Formula & Symmetry & System & Method & Remark & Result \\
\hline
cubic indium phosphide & F-43m, cubic & gold-on-indium substitution, charge -2 & DFT (PBEsol) & - & onsite force constant Φ$_{ii}$ of the gold atom along any direction 5.1 eV/Å² \\
the reaction MoO(NH3)Cl4* → MoO(HCl)(NH2)Cl3* on Mo/N-terminated β-Mo2N(001) & - & - & rev-vdW-DF2 & this method missed its lab check; the top lies below the separated reactants or products & energy barrier for the surface reaction from the adsorbed initial state 1.72 eV \\
an isolated pair of neutral He and Tc atoms & - & lowest electronic state found, relative to the separate atoms & scalar-relativistic PBE0 & not checked against measurements & pair potential V(r) at r = 2.2 Å 0.304 eV; pair potential V(r) at r = 2.4 Å 0.201 eV; pair potential V(r) at r = 2.6 Å 0.129 eV \\
(2×1)-reconstructed Si(100) carrying one F on every dimer atom & - & etch step (*Si)2GeF2 → the surface without it + GeF2(g) (GeF2 leaving; once the site has reacted with 1 F2; Ge in place of the reacting Si atom), 1.18 nm² cell & HSE06-D3(BJ)//r²SCAN+rVV10 with a ωB97M-V cluster correction & not checked against measurements & energy change of the surface reaction up to the adsorbed products, without desorption 1.89 eV \\
perovskite-type CaTiO$_{3}$ in which hafnium replaces 7 of the titanium atoms in 8 formula units & - & one quasi-random cell, stress-free, space group P-1, pseudocubic axes a ≤ b ≤ c & PBEsol on r²SCAN+rVV10 geometries & not checked against measurements & average Born effective charge of Ti along the a axis 6.05 e; avg. Ti Born effective charge (BEC, bb component) 5.97 e; mean Born effective charge Z*$_{cc}$ of Ti 6.16 e; average Born effective charge of O along the a axis -2.69 e; avg. O Born effective charge (BEC, bb component) -2.73 e; mean Born effective charge Z*$_{cc}$ of O -2.75 e \\
SiFI adsorbed on Si-terminated ZrSi2(021) (axes c < a < b) & - & - & rev-vdW-DF2 & - & shortest bond between an Si atom of the adsorbate and an Si atom of the surface 2.39 angstrom; shortest Si–Zr bond length between adsorbate and surface 3.31 angstrom; internal F-Si bond length of the adsorbate 1.62 angstrom; internal Si-I bond length of the adsorbate 2.52 angstrom \\
O vacancy in amorphous HfO$_{2}$ stack with Ru(0001) electrodes & - & 3.3 Å from the electrode's outer plane at interface 1, in the amorphous HfO2, at a site bonded to 3 Hf, 10.5×10¹³ per cm² & DFT (PBEsol) & one site in one model & Bader electrons gained by the electrode from the defect 0.64 \\
gas-phase release of a singly charged iodine cation from AlHI$_{2}$⁺ to form AlHI & - & - & ωB97M-V//ωB97X-D3(BJ) & not checked against measurements & dissociation energy at 0 K 4.41 eV \\
amorphous form of AlOF & - & reaction Al* + 3 F* + CH4(g) → Al vacancy + AlF2(CH3)(g) + HF(g) at a top Al atom (originally bonded to 4 F and 2 O), in a rebuilt form of the surface, 1.39 nm² cell & r²SCAN+rVV10 & this method missed its lab check on which materials etch; one site of one small amorphous model & overall reaction energy per atom removed 7.35 eV \\
gas-phase reaction Zn(OtBu)2 → Zn(OH)(OtBu) + Me2C=CH2 & - & - & ωB97M(2)//PBE0-D3(BJ) & not checked against measurements & ΔH‡_298K for a single step 248.9 kJ mol⁻¹ \\
*CH$_{2}$C(O)CHNCH$_{2}$O → *CH$_{2}$C(O)CHNCHO + *H over Cu(111) & - & - & harmonic transition-state theory on optB88-vdW//rev-vdW-DF2 & the same calculation in rev-vdW-DF2 missed its lab check on barriers & 200 °C forward rate constant, log10(k/s⁻¹) 3.2; 300 °C forward rate constant, log10(k/s⁻¹) 4.8; 400 °C forward rate constant, log10(k/s⁻¹) 6.0; log10 k$_{b}$ (s⁻¹ per site, unit coverages) at 300 °C 4.3 \\
amorphous Ta$_{2}$O$_{5}$ with 4.7 OH/nm² & - & reaction O-H* + MoO2(acac)2 → O-MoO2(acac)* + Hacac (MoO2(acac)2 = bis(acetylacetonato)dioxomolybdenum), 1.27 nm² cell & r²SCAN+rVV10 & one patch of a glass that a learned potential made; the slab has a lower form & ΔZPE‡ relative to the separated reactants -0.01 eV \\
4H-silicon carbide & P6$_{3}$mc, hexagonal & nitrogen–vacancy complex ($\mathrm{N_{C}}$–$\mathrm{V_{Si}}$), 4H polytype, charge -1, spin 1, on the hexagonal site of C and the quasi-cubic site of Si, about Cs symmetry, nucleus: Si with 4 C at 1.82 to 1.90 Å, 1.82 Å from the atom with the most spin, mean of 2 alike, the higher in isotropic coupling's size of 2 such & hybrid DFT (HSE06) & - & spin density integrated over the atom's Voronoi cell 0.005 electrons; s contribution to the site's PAW-sphere spin magnetisation -0.003 electrons; N$_{p}$↑ − N$_{p}$↓ in the atom's PAW sphere -0.006 electrons; d-projected spin magnetization within the atom's PAW sphere 0.009 electrons \\
aqueous conversion of [BiF2(OH)(H2O)2] (distorted square pyramidal, singlet) to [BiF2(OH)(H2O)3] (octahedral, singlet) & - & balanced by liquid water & LC-ωPBE-D3(BJ)/SMD//B3LYP-D4 with no outer waters & not checked against measurements & standard Gibbs energy difference (products − reactants) at 25 °C 12.0 kJ mol⁻¹ \\
bare monoclinic HfO2(-111) & - & Cl atom (bonded to Zr) of intact adsorbed ZrCl4, coverage 0.76 per nm² & PBEsol ΔSCF on r²SCAN+rVV10 geometries & not checked against measurements; partly dissociated, with a bond stretched by over 18% & Cl 2p3/2 XPS chemical shift referenced to the Cl atom bonded to Zr in the free ZrCl$_{4}$ molecule -2.19 eV \\
an As dangling bond (backed by two Ga and one Al) near the interface of Al2O3 on As-terminated GaAs(001) & - & 1.0 Å into the GaAs from interface 2, the lower As-terminated (001) face of GaAs against Al2O3, total charge 0, reaction: among the atoms of As• + HF, a step that breaks As-H and Al-F and forms As-H and Al-F & LC-ωPBE + transition-state theory with a kT/h prefactor & one path at one site in one model; a more direct path may be much lower; the dangling bond's spin starts on another atom; an end point may not be fully relaxed; more than one step, with one saddle converged; not checked against measurements & lg(k$_{f}$/s⁻¹), ZPE-corrected, at 125 °C -10.3; lg(k$_{f}$/s⁻¹), ZPE-corrected, at 400 °C -0.6; base-10 logarithm of the reverse rate constant (s⁻¹) including zero-point energy at 125 °C 6.2; base-10 logarithm of the reverse rate constant (s⁻¹) including zero-point energy at 400 °C 9.2 \\
Al(EtCp) adsorbed on Al-terminated RuAl(100) & - & - & optB88-vdW//rev-vdW-DF2 & the same calculation in rev-vdW-DF2 missed its lab check & binding energy to the surface (negative if bound) -1.03 eV; formation energy, ΔE$_{form}$, using solid Al, CH$_{4}$ gas and H$_{2}$ gas as references 6.69 eV \\
the gas-phase dissociative ionization e⁻ + nBuSH → nPr⁺ (rearranged) + CH2SH + 2 e⁻ & - & parent molecule: 1-butanethiol & r²SCAN-D4//ωB97X-D3(BJ) & not checked against measurements & thermodynamic threshold energy at 0 K 10.34 eV \\
two-atom system of uncharged Ni and Ag in free space & - & lowest electronic state found, relative to the separate atoms & scalar-relativistic LDA & not checked against measurements & pair potential V(r) at r = 0.7 Å 583.9 eV; pair potential V(r) at r = 0.8 Å 344.5 eV; pair potential V(r) at r = 0.9 Å 212.3 eV; pair potential V(r) at r = 1 Å 133.1 eV; pair potential V(r) at r = 1.1 Å 83.56 eV; pair potential V(r) at r = 1.2 Å 52.06 eV \\
gaseous SnClI & - & name: chloroiodotin & ωB97M-V//ωB97X-D3(BJ) & not checked against measurements & ionisation energy (vertical) 9.37 eV; adiabatic ionization energy 9.17 eV; adiabatic electron affinity EA_ad 1.79 eV \\
a-SiO$_{2}$ (1 OH per 6 Si, Si$_{36}$O$_{75}$H$_{6}$ supercell) & - & reaction Si-O + H2 → Si-H + H-O of one molecule with one Si-O bond, at one 1.61 Å bond picked as typical, with the attacked Si bonded to 4 O, and the leaving O to 2 Si at an angle of 134° to the bond & transition-state theory on r²SCAN+rVV10 & not checked against measurements; the glass is a bond-switching model; no tunnelling or back reaction & log10 of the attempt frequency in s⁻¹ at 900 °C, including the zero-point energy factor 9.8 \\
amorphous Al$_{2}$O$_{3}$ with 7.2 OH/nm² & - & reaction SiMe3Cl → SiMe3* + Cl* (SiMe3Cl = chlorotrimethylsilane), 1.11 nm² cell, gas at 10 Pa & transition-state theory on rev-vdW-DF2//r²SCAN+rVV10 & this method missed its lab check on sticking probabilities; one patch of a glass that a learned potential made; the slab has a lower form; with estimated vibrations & log10 of the first-order rate constant for reaction of the adsorbed species, in s⁻¹, at 250 °C -0.2 \\
acid attack by aqueous H$_{3}$O⁺ on the silicon nitride model cluster SiF$_{3}$-NH$_{2}$ with hydrolysis of its Si–N bond & - & 3 further explicit waters, etchant at 1 mol/L, associative path & ωB97M-V/C-PCM//B3LYP-D4 & this method missed its lab check; probably too high, as the hydronium must stay beside the bond; ωB97M-V's Si-N barriers are far below those from measured etch rates & activation free energy at 25 °C (largest rise from the reactants or any earlier minimum, on or off the pathway) 72.1 kJ mol⁻¹; common logarithm of the transition-state theory (TST) rate per bond per second in 1 molar etchant at 25 °C 0.2 \\
gas-phase reaction Si(OMe)3(OCH2CF3) → Si(OMe)3 + OCH2CF3 & - & - & PBE0-D3(BJ) & not checked against measurements & enthalpy of bond dissociation at 298 K 497.4 kJ mol⁻¹; ΔS$_{rxn}$ at 298 K and 1 bar 199 J/(mol K) \\